Within DFT (r2SCAN), the (110) facet of Ag1 Au1 Cu1 In3 (C2/m, #12) (14.1 Å slab) is found to have a DOS near EF (about ±0.2 eV) of 0.338 states/eV per atom. Within DFT (PBEsol), the (100) surface of NbWMo3 (I4mm) (6.3 Å film) is found to have a DOS near EF (about ±0.2 eV) of 1.051 states/eV per atom. The (10-10) surface of La2Fe3 (P-3m1) (10.5 Å film) was studied in DFT (r2SCAN), where its DOS near EF (about ±0.2 eV) equals 0.854 states/eV per atom, its spin polarization ratio near the Fermi energy equals -22.18 % and its largest atomic spin magnetic moment equals 2.415 μB. Within DFT (r2SCAN), the (100) facet of Al2 Sc2 Zn1 (P4/mbm, #127) (6.5 Å slab) is found to have a DOS near EF (about ±0.2 eV) of 0.834 states/eV per atom. Within DFT (PBEsol), the (001) surface of CaMg4Pd2 (P42/mnm) (11.0 Å film) is found to have a DOS near EF (about ±0.2 eV) of 0.500 states/eV per atom. Within MS-PBEl, Hf1 Se1 Te1 (P2_1/m, #11) is found to have a DOS near EF (about ±0.2 eV) of 0.093 states/eV per atom. Within DFT (r2SCAN), the (100) facet of Mg1 Pd8 (I4/mmm, #139) (4.1 Å slab) is found to have a DOS near EF (about ±0.2 eV) of 1.788 states/eV per atom. The (100) surface of Pd3Au (I4/mmm) (3.9 Å film) was studied in r2SCAN+SOC, where its DOS near EF (about ±0.2 eV) equals 1.730 states/eV per atom. The (0001) facet of Fe3 Ni1 (R-3m, #166) (6.5 Å slab) was studied in DFT (r2SCAN), where its DOS near EF (about ±0.2 eV) equals 0.590 states/eV per atom, its spin polarization ratio near the Fermi energy equals -60.65 % and its largest atomic spin magnetic moment equals 3.137 μB. The (110) facet of Al5 Fe4 Ir1 (P4/mmm, #123) (6.1 Å slab) was studied in DFT (r2SCAN), where its DOS near EF (about ±0.2 eV) equals 0.562 states/eV per atom, its spin polarization ratio near the Fermi energy equals -36.34 % and its largest atomic spin magnetic moment equals 2.770 μB. The (10-10) surface of SrPt2Ge (P63/mmc) (11.3 Å film) was studied in DFT (r2SCAN), where its DOS near EF (about ±0.2 eV) equals 0.425 states/eV per atom. The (110) facet of Co1 Ir3 Si2 (Pmc2_1, #26) (10.4 Å slab) was studied in HSEsol, where its DOS near EF (about ±0.2 eV) equals 0.299 states/eV per atom and its largest atomic spin magnetic moment equals 2.124 μB. The (11-20) facet of C1 Nb1 Ta1 (P3m1, #156) (7.8 Å slab) was studied in MS2, where its DOS near EF (about ±0.2 eV) equals 0.593 states/eV per atom. Within SG4, La2 Mg1 Nb1 O6 (R-3, #148) is found to have a DOS near EF (about ±0.2 eV) of 0.494 states/eV per atom. The (100) facet of Au2 Rh1 Y1 (I4/mmm, #139) (6.0 Å slab) was studied in DFT (LDA), where its DOS near EF (about ±0.2 eV) equals 0.730 states/eV per atom. Al2 Ce1 Ge2 (P-3m1, #164) was studied in DFT (PBEsol), where its DOS near EF (about ±0.2 eV) equals 1.617 states/eV per atom, its spin polarization ratio near the Fermi energy equals 67.60 % and its largest atomic spin magnetic moment equals 0.750 μB. Within AM05, the (0001) surface of Mn3N2 (R-3c) (6.8 Å film) is found to have a DOS near EF (about ±0.2 eV) of 0.601 states/eV per atom, a spin polarization ratio near the Fermi energy of 15.72 % and a largest atomic spin magnetic moment of 2.763 μB. The (100) facet of Co1 Hf1 Si1 (I4/mmm, #139) (9.2 Å slab) was studied in DFT (r2SCAN), where its DOS near EF (about ±0.2 eV) equals 0.684 states/eV per atom. A (010) film of WPt3Ni (about 14 Å thick (on the ordered crystal's own axes)) was studied in DFT (r2SCAN), where its DOS near EF (about ±0.2 eV) equals 0.843 states/eV per atom. The (001) facet of Au2 Hf1 Pd1 (Pmmn, #59) (10.0 Å slab) was studied in DFT (r2SCAN), where its DOS near EF (about ±0.2 eV) equals 0.508 states/eV per atom. Within DFT (LDA), the (110) facet of Au1 In1 Sn1 (F-43m, #216) (7.0 Å slab) is found to have a DOS near EF (about ±0.2 eV) of 0.604 states/eV per atom. The (001) facet of Ni3 V2 (Cmcm, #63) (8.2 Å slab) was studied in DFT (PBEsol), where its DOS near EF (about ±0.2 eV) equals 1.376 states/eV per atom, its spin polarization ratio near the Fermi energy equals -0.96 % and its largest atomic spin magnetic moment equals 0.069 μB. The (0001) facet of Sn2 Ta1 (P6_422, #181) (7.4 Å slab) was studied in hybrid DFT (HSE06), where its DOS near EF (about ±0.2 eV) equals 0.846 states/eV per atom. Within HISS, the (101) facet of B2 Co1 Cr2 (P4/mbm, #127) (9.1 Å slab) is found to have a DOS near EF (about ±0.2 eV) of 0.117 states/eV per atom, a spin polarization ratio near the Fermi energy of -10.56 % and a largest atomic spin magnetic moment of 3.492 μB. Within DFT (PBEsol), the (0001) facet of Ba3 Ca1 Sr3 (P6_3/m, #176) (13.7 Å slab) is found to have a DOS near EF (about ±0.2 eV) of 1.544 states/eV per atom. The (110) facet of Mn1 Nb4 Ta3 (P4/mmm, #123) (11.3 Å slab) was studied in DFT (r2SCAN) (remark: doubtful: the cells may be in different spin or electronic states, so their differences needn't come from the stated change), where its DOS near EF (about ±0.2 eV) equals 1.110 states/eV per atom. The (010) facet of Ag2 Ba3 Sn2 (C2/m, #12) (4.9 Å slab) was studied in DFT (r2SCAN), where its DOS near EF (about ±0.2 eV) equals 0.781 states/eV per atom. Within DFT (r2SCAN), the (101) facet of Fe1 Hf4 Pt1 (P4/mcc, #124) (8.3 Å slab) is found to have a DOS near EF (about ±0.2 eV) of 0.978 states/eV per atom. Al3 Pt4 Sc1 (R-3m, #166) was studied in hybrid DFT (HSE06), where its DOS near EF (about ±0.2 eV) equals 0.241 states/eV per atom. Within hybrid DFT (HSE06), Au3 Mg2 Sn1 Sr3 (Amm2, #38) (remark: doubtful) is found to have a DOS near EF (about ±0.2 eV) of 0.491 states/eV per atom. Within DFT (PBEsol), the (11-20) facet of Au2 Ca1 Sr1 Zn2 (P-3m1, #164) (11.3 Å slab) is found to have a DOS near EF (about ±0.2 eV) of 0.552 states/eV per atom. Within HISS, a (110) surface slab of Pd1 Sn1 (ca. 10 Å thick, outermost tin exchanged for lead) is found to have a DOS near EF (about ±0.2 eV) of 0.260 states/eV per atom.